| compound | symmetry | system | method | frequency of the highest optical mode at Γ in the computed cell [cm-1] |
|---|---|---|---|---|
| MnSe | R-3m | at 6 GPa | PET-OMat-S (machine-learned potential) | 200.3 |
| ZrSiO4 | F-43m | - | PBE | 1098 |
| GeO | - | sheet | r²SCAN | 597.2 |
| SMoO6 | P4/n | - | PET-MAD-S 1.6 (machine-learned potential) | 1223 |